Formula & System & Theory & Remark & Result \\
\hline
amorphous HfO2 with 6.7 OH per nm² & reaction Ru(tmm)(CO)3 → Ru(tmm)(CO)2* + CO (Ru(tmm)(CO)3 = tricarbonyl(trimethylenemethane)ruthenium) at a full inhibitor layer of trimethoxy(propyl)silane (bound by Si(nPr)(OMe)3 + H* → SiC5H13O2* + CH4O; 2.5 per nm²), less one molecule per cell,, 1.19 nm² cell & optB88-vdW//r2SCAN+rVV10 & not checked against measurements; one patch of a glass that a learned potential made & transition-state energy (relative to the separated reactants) 1.13 eV; activation barrier (from the adsorbed state) 2.03 eV; shift of the transition-state energy by the inhibitor (inhibited less uninhibited surface, each at its best site) 0.56 eV; reaction energy (from the separated reactants to the adsorbed products) 0.91 eV; reaction energy (from the separated reactants to the separated products) 1.08 eV \\
OH-terminated amorphous SiO2 (4.1 OH nm⁻²) & reaction O-[C6H15Si]* + HfCl4 → O-HfCl3* + [C6H15Si]Cl at a full inhibitor layer of butyl(dimethylamino)dimethylsilane (bound by SiMe2(nBu)(NMe2) + H* → SiC6H15* + C2H7N; 2.1 per nm²), less one molecule per cell,, 1.45 nm² cell & r2SCAN+rVV10 & not checked against measurements; one patch of a glass that a learned potential made; the slab has a lower form & transition-state energy (relative to the separated reactants) 0.61 eV; activation barrier (from the adsorbed state) 1.54 eV; reaction energy (from the separated reactants to the adsorbed products) -0.53 eV; reaction energy (from the separated reactants to the separated products) -0.08 eV \\
Ru(0001) (clean surface) & reaction NiCp2 → Ni(C5H5)* + C5H5* (NiCp2 = bis(cyclopentadienyl)nickel), 1.01 nm² cell & optB88-vdW//r2SCAN+rVV10 & r2SCAN+rVV10 missed its lab check on barriers; a higher saddle may lie on the way; crowded by its periodic images & transition-state energy (relative to the separated reactants) -3.29 eV \\
amorphous Al2O3 with 7.2 OH per nm² & reaction O-H* + WOCl4 → O-WOCl3* + HCl, 1.11 nm² cell & rev-vdW-DF2//r2SCAN+rVV10 & r2SCAN+rVV10 missed its lab check on barriers; a higher saddle may lie on the way; one patch of a glass that a learned potential made; other bonds change too; the slab has a lower form & transition-state energy (relative to the separated reactants) -1.09 eV \\
amorphous Si3N4 with 4.3 NH2 and 4.3 NH per nm² & reaction N-[C4H8O]* + Hf(NEtMe)4 → N-Hf(NEtMe)3* + [C4H8O]NEtMe* (Hf(NEtMe)4 = tetrakis(ethylmethylamido)hafnium) at a full inhibitor layer of butanal (bound by butanal → C4H8O*; 0.9 per nm²), 1.16 nm² cell & HSE06-D3(BJ)//r2SCAN+rVV10 & not checked against measurements; an unconfirmed saddle; its edge-sharing tetrahedra may be unusually reactive; one patch of a glass that a learned potential made; the slab has a lower form & transition-state energy (relative to the separated reactants) 1.51 eV \\
amorphous TiO2 & reaction Ti-O + H2O → Ti-OH + H-O of one molecule with one Ti-O bond, at one 1.82 Å bond picked for a low product, with the attacked Ti bonded to 5 O, and the leaving O to 2 Ti at an angle of 146° to the bond & rev-vdW-DF2 on r2SCAN+rVV10 geometries & barely checked against measurements; a learned potential made the glass; other bonds change too; probably about 0.2 eV too low, to judge by coupled cluster on molecules; the search is unsure in glasses with a metal; the attacked bond doesn't fully break & transition-state energy (relative to the free gas and the empty glass) 0.84 eV; activation barrier (from the molecule's lowest state beside the bond) 0.35 eV \\
Cu(111) (clean surface) & reaction Ru(chd)(CO)3 → RuC8H7O2* + H* + CO* (in which further bonds part too; Ru(chd)(CO)3 = tricarbonyl(1,3-cyclohexadiene)ruthenium), 0.88 nm² cell & optB88-vdW//r2SCAN+rVV10 & r2SCAN+rVV10 missed its lab check on barriers & transition-state energy (relative to the separated reactants) 0.67 eV \\
bare TiN(100) & reaction RuO4 → RuO3* + O* at a full inhibitor layer of isopropanol (bound by iPrOH → C3H7O* + ½ H2; 5.0 per nm²), 1.78 nm² cell & r2SCAN+rVV10 & not checked against measurements; from a constrained structure, not a true saddle; its electronic state is in doubt; other bonds change too & transition-state energy (relative to the separated reactants) -4.24 eV; activation barrier (from the adsorbed state) 0.80 eV; shift of the transition-state energy by the inhibitor (inhibited less uninhibited surface, each at its best site) 2.74 eV \\
bare C54 TiSi2(001) surface & reaction MoO2Cl2 → MoOCl2* + O* at a full inhibitor layer of pyridine (bound by pyridine → C5H4N* + H*; 3.8 per nm²), 1.57 nm² cell & optB88-vdW//r2SCAN+rVV10 & not checked against measurements; a lower path may exist; the slab has a lower form; the top may be a constrained point on the way into the layer & transition-state energy (relative to the separated reactants) -1.07 eV; shift of the transition-state energy by the inhibitor (inhibited less uninhibited surface, each at its best site) 3.87 eV \\
amorphous sp²-bonded BN & reaction B-N + HF → B-F + H-N of one molecule with one B-N bond, at one 1.48 Å bond picked for a low transition state, with the attacked B bonded to 3 N, and the leaving N to 3 B at angles of 102° and 143° to the bond & rev-vdW-DF2 on r2SCAN+rVV10 geometries & barely checked against measurements; the glass is a bond-switching model; probably about 0.2 eV too low, to judge by coupled cluster on molecules; the highest of 2 saddles; the H passes by way of another atom & transition-state energy (relative to the free gas and the empty glass) -0.46 eV; activation barrier (from the molecule's lowest state beside the bond) 0.05 eV \\
W(110) (clean surface) & reaction Hf(OtBu)4 → Hf(OtBu)3* + OtBu* (Hf(OtBu)4 = tetrakis(tert-butoxo)hafnium) at a full inhibitor layer of acetic acid (bound by AcOH → C2H3O2* + ½ H2; 7.4 per nm²), 1.48 nm² cell & rev-vdW-DF2//r2SCAN+rVV10 & not checked against measurements; a surface atom is drawn up, over an unknown barrier; from a constrained structure, not a true saddle; the inhibitors move aside, over an unknown barrier & transition-state energy (relative to the separated reactants) 7.91 eV; activation barrier (from the adsorbed state) 8.53 eV; shift of the transition-state energy by the inhibitor (inhibited less uninhibited surface, each at its best site) 10.15 eV \\
hydroxylated m-ZrO2(-111) with 4.5 bridging OH/nm² & reaction Ru(tmm)(CO)3 → Ru(tmm)(CO)2* + CO (Ru(tmm)(CO)3 = tricarbonyl(trimethylenemethane)ruthenium) at a full inhibitor layer of 3-hexyne (bound by hexyne + H* → C6H11*; 3.0 per nm²), 1.33 nm² cell & ωB97M-V//r2SCAN+rVV10 & not checked against measurements; from a constrained structure, not a true saddle & transition-state energy (relative to the separated reactants) 3.75 eV; activation barrier (from the adsorbed state) 4.27 eV; shift of the transition-state energy by the inhibitor (inhibited less uninhibited surface, each at its best site) 3.06 eV \\